- hydroxylated α-cristobalite SiO2(101) surface (4.9 ≡Si–OH per nm²) with HF added at 2.5 per nm², one impact of a neutral 50 eV Ar atom, incident along the surface normal, aim point 0.1 Å from the topmost Si, trajectory 0.65 Å from F (0.4 Å above the top) and 0.10 Å from Si (1.1 Å below the top), T = 0 K, at peak force on the projectile: r2SCAN (remark: not checked against measurements; one trajectory, not a mean) potential energy relative to the slab at rest and the projectile at infinity 14.98 eV
- rearranged a-Si3N4 + F + NH system, one impact of a neutral 5 eV O atom, incident along the surface normal, aim point 0.1 Å from the topmost Si, trajectory 0.69 Å from F (0.6 Å above the top) and 0.10 Å from Si (0.8 Å below the top), T = 0 K, at peak force on the projectile: PBEsol on r2SCAN geometries (remark: not checked against measurements; one trajectory, not a mean; a learned potential made the glass) potential energy relative to the slab at rest and the projectile at infinity 0.99 eV
- bare a-InGaZnO4 surface, one impact of a neutral 35 eV Ar atom, normal incidence, aimed at a point 0.1 Å from the middle of the widest gap between the top atoms, trajectory passing 1.13 Å from O 1.8 Å below the top and 1.83 Å from Zn 2.4 Å below the top, slab at 0 K, at peak force on the projectile: RPBE on r2SCAN geometries (remark: not checked against measurements; one trajectory, not a mean; a learned potential made the glass) potential energy relative to the slab at rest and the projectile at infinity 19.92 eV
- single WSe2 sheet, one impact of a neutral 25 eV H atom, 0 K slab, normal-incidence trajectory whose line lies 0.51 Å from Se at the top and 1.48 Å from W 1.7 Å under the top, taken at the projectile's force maximum: r2SCAN (remark: not checked against measurements; the pseudopotentials make the closest collision's repulsion too low; one trajectory, not a mean) potential energy relative to the slab at rest and the projectile at infinity 23.42 eV
- initially bare Si(100), with buckled dimers (p(2×2)), after adding 13.5 F per nm², one impact of a neutral 5 eV F atom, incident along the normal, aimed at a point 0.1 Å from the highest Si atom, on a line that passes 1.30 Å from F 0.8 Å above the top and 1.50 Å from F 0.6 Å above the top, slab at 0 K, at the moment of the greatest force on the projectile: r2SCAN (remark: not checked against measurements; one trajectory, not a mean) potential energy relative to the slab at rest and the projectile at infinity 0.50 eV